Computed values

Task: estimate the RPBE//r²SCAN+rVV10 result for the reaction O-ZnMe* + O3 → O-Zn(OOOMe)* (oxidant's insertion; following O-H* + ZnMe2 → O-ZnMe* + CH4; the grafted Zn is bonded to one O of the surface) on α-cristobalite SiO2(101) with 4.9 single silanols per nm² (1.63 nm² cell) (remark: not checked against measurements; a spin crossing wasn't calculated; its electronic state is in doubt; one determinant describes ozone poorly; the surface has already gained unpaired spins).
Answer: activation barrier (from the adsorbed state) -0.01 eV and overall barrier (largest rise from any state to a later one) 0.20 eV